Calculated properties

LaZrN2 (R-3m) / r2SCAN+rVV10 / magnetization M 0.00 Bohr magnetons per atom
K₂SrAu₄ (R3̄m, no. 166) / r2SCAN+rVV10 / magnetization M 0.00 Bohr magnetons per atom